DFT results

We ran RPBE on orthorhombic PdSe2 in Pbca (remark: it relaxed far from the starting structure; the highest polar mode's) and found that its TO phonon at Γ is 237 cm⁻¹. When Aurivillius-phase Nb2Bi2SrO9 in Cmc2_1, orthorhombic is calculated with HSE06+D3 (remark: the highest polar mode's), the TO phonon at Γ is 928 cm⁻¹. When corundum-type Cr2O3 is calculated with GGA-PBEsol (remark: the highest polar mode's), the TO phonon at Γ is 626 cm⁻¹. Measurements on EuS (Fm-3m) find a zone-centre TO phonon of 178 cm⁻¹ (300 K). When rock-salt EuS in Fm-3m, cubic is calculated with GGA-PBE, the TO phonon at Γ is 196 cm⁻¹. We ran GGA-PBE on chalcopyrite GaCuS2 in I-42d, tetragonal (remark: the highest polar mode's) and found that its TO phonon at Γ is 339 cm⁻¹. When monoclinic CuO is calculated with r²SCAN (remark: the highest polar mode's), the TO phonon at Γ is 533 cm⁻¹. When stibnite-type Bi2S3 is calculated with PBE+D3 (remark: the highest polar mode's), the TO phonon at Γ is 291 cm⁻¹. Measurements on InSb (F-43m) find a zone-centre TO phonon of 180 cm⁻¹ (300 K). We ran revPBE+D3 on zinc-blende InSb in F-43m, cubic and found that its TO phonon at Γ is 177 cm⁻¹. When orthorhombic Sb2Se3 in Pnma is calculated with RPBE (remark: it relaxed far from the starting structure; the highest polar mode's), the TO phonon at Γ is 228 cm⁻¹. We ran r²SCAN0 on cubic TiSrO3 (remark: the highest polar mode's) and found that its TO phonon at Γ is 552 cm⁻¹. In the lab, NbC (Fm-3m) shows a zone-centre TO phonon of 17 THz (zone-centre optical mode, TO and LO not distinguished). When rock-salt NbC in Fm-3m is calculated with r²SCAN+rVV10, the TO phonon at Γ is 519 cm⁻¹. When rhombohedral Bi2Te3 in R-3m, rhombohedral is calculated with r²SCAN+D3 (remark: the highest polar mode's), the TO phonon at Γ is 136 cm⁻¹. When gurimite (V2Ba3O8) is calculated with r²SCANh (remark: the highest polar mode's), the TO phonon at Γ is 890 cm⁻¹. When CaSe (Fm-3m) is measured, the zone-centre TO phonon is 168 cm⁻¹. When rock-salt CaSe in Fm-3m is calculated with BEEF-vdW, the TO phonon at Γ is 160 cm⁻¹. Measurements on Sn (Fd-3m) find a zone-centre TO phonon of 6 THz (α, 90 K, inelastic neutron scattering) and a zone-centre LO phonon of 197 cm⁻¹ (α-Sn, diamond structure, degenerate with TO). When α-Sn is calculated with r²SCAN0, the TO phonon at Γ is 204 cm⁻¹ and the LO phonon at Γ is 204 cm⁻¹. We ran r²SCAN0 on matlockite-type BiOI (remark: the highest polar mode's) and found that its TO phonon at Γ is 477 cm⁻¹. Experimentally, CdO (Fm-3m) has a zone-centre TO phonon of 32.5 meV. When CdO in Fm-3m is calculated with PBE0, the TO phonon at Γ is 250 cm⁻¹. We ran HSEsol on ilmenite-type TiNiO3 (remark: the highest polar mode's) and found that its TO phonon at Γ is 712 cm⁻¹. We ran vdW-DF3-opt2 on perovskite MgKF3 (remark: the highest polar mode's) and found that its TO phonon at Γ is 468 cm⁻¹. As measured, LiCl (Fm-3m) has a zone-centre TO phonon of 191 cm⁻¹ (infrared reflectivity oscillator fit). When B1 LiCl is calculated with GGA-PBEsol, the TO phonon at Γ is 206 cm⁻¹. When BaO (Fm-3m) is measured, the zone-centre TO phonon is 132 cm⁻¹ (cubic). We ran SCAN on NaCl-type BaO and found that its TO phonon at Γ is 102 cm⁻¹. When cubic SiP2O7 in Pa-3, cubic is calculated with r²SCAN0 (remark: the highest polar mode's), the TO phonon at Γ is 1261 cm⁻¹. We ran PBE0 on Sc3CrO6 (scandium chromium oxide) in R-3, rhombohedral (remark: the highest polar mode's) and found that its TO phonon at Γ is 644 cm⁻¹. Experiment gives TlCl (Pm-3m) a zone-centre TO phonon of 63.7 cm⁻¹ (table mostly at 300 K). We ran vdW-DF2 on CsCl-type TlCl and found that its TO phonon at Γ is 43.4 cm⁻¹.